| Compound | Symmetry | Method | Result |
|---|---|---|---|
| LiGeBiTe₃ | P3m1 | PET-OMat-S (machine-learned potential) | shear modulus (VRH average) 16.51 GPa; Young's modulus (Voigt–Reuss–Hill average) 41.82 GPa; C11 54.76 GPa; C12 16.77 GPa; C13 18.99 GPa; C33 49.60 GPa |
| Li₈Ca₂As₃P | Pm | PET-OMat-S (machine-learned potential) | shear modulus (VRH average) 34.63 GPa; Young's modulus (Voigt–Reuss–Hill average) 80.72 GPa; Γ-point frequency of the computational cell's topmost phonon branch 470.6 cm⁻¹; mixing enthalpy with respect to R3̄m CaLi₄P₂ and R3̄m CaLi₄As₂ 1.980 meV/atom; Poisson's ratio (Voigt–Reuss–Hill average) 0.166; polycrystalline longitudinal sound velocity 5.742 km/s |